Calculated properties

1. low-density amorphous structure of InGaZnO4 at 4.75 grams per cubic centimetre, nearest metal to an H on metal at an O vacancy holding one H (charge +1): HSE06 ΔSCF on r²SCAN geometries (remark: not checked against measurements; a learned potential made the glass; without the cell's charged background, about 0.2 eV higher per unit of positive charge) avg. ΔBE(Zn 2p) (4 Zn sites, vs. mean Zn BE of the defect-free film) 0.30 eV, minimum Zn 2p core-level shift (CLS) across 4 Zn sites, referenced to the mean Zn binding energy in the defect-free film -0.03 eV, highest Zn 2p core-level shift among 4 Zn sites, relative to the mean Zn 2p binding energy of the defect-free film 0.58 eV
2. amorphous In-Ga-Zn oxide (In:Ga:Zn = 3:1:2), Zn atom (neighbours O at 1.85, 1.94, 1.99 and 2.28 Å; nearest metal Zn at 2.78 Å; 2.86 Å from the defect) at an O vacancy (charge +2; the missing O was bonded to 1 In, 1 Ga and 2 Zn; nearest metals Zn at 2.6 Å, Zn at 2.9 Å, Ga at 3.1 Å, In at 3.1 Å and In at 3.4 Å): LAK ΔSCF on r²SCAN geometries (remark: not checked against measurements; a learned potential made the glass; includes a lasting rearrangement of the glass; without the cell's charged background, about 0.2 eV higher per unit of positive charge) core-electron binding energy shift ΔCEBE of Zn 2p from the Zn mean in the defect-free film 0.51 eV